First-principles data

* Mo at the Σ5 (310)[001] symmetric tilt grain boundary in fcc Ir, one solute atom per 0.94 nm²: r2SCAN (remark: this method missed its lab check) segregation energy from a substitutional site in bulk Ir (negative if bound) (most stable site) -0.28 eV